GGA-PBEsol predicts that TaMoPt<sub>2</sub> (space group Pmmm) has a formation energy of -0.5 eV per atom.
GGA-PBEsol predicts that HgCd<sub>2</sub>SSe<sub>2</sub> (space group P3m1) has a formation energy of -0.3 eV per atom.
PET-MAD-S 1.6 (machine-learned potential) predicts that ZrMo<sub>2</sub>CN<sub>2</sub> (space group I4mm) has a formation energy of -0.7 eV per atom.
HSE predicts that Rb<sub>4</sub>SSe (space group P4/mmm) has a formation energy of -1.1 eV per atom.
HSE predicts that V5Pd (space group Cmmm) has a formation energy of -0.1 eV per atom.
SevenNet-0 (machine-learned potential) predicts that Pb<sub>3</sub>Sn<sub>2</sub>S<sub>3</sub>Se<sub>2</sub> (space group R3m) has a formation energy of -0.5 eV per atom.
optB88-vdW gives PbZrO3 (space group R-3) (remark: doubtful: it relaxed to a cell whose proportions differ from the given one's by over 8%) a formation energy of -2.7 eV per atom.
HSE predicts that MgLi2TiSe4 (space group I-4) has a formation energy of -1.3 eV per atom.
PET-MAD-S 1.6+D3(BJ) (machine-learned potential) gives Al<sub>2</sub>TeS<sub>4</sub> (space group C2/m) a formation energy of -0.9 eV per atom.
HSE gives Pd4AuIn (space group C2/m) a formation energy of -0.5 eV per atom.
r²SCAN gives Cu<sub>3</sub>AsS<sub>2</sub>Se<sub>2</sub> (space group C2) a formation energy of -0.2 eV per atom.
r²SCAN gives CrMn<sub>2</sub>Pt (space group P4/mmm) (remark: doubtful: it relaxed to a cell whose proportions differ from the given one's by over 8%) a formation energy of -0.1 eV per atom.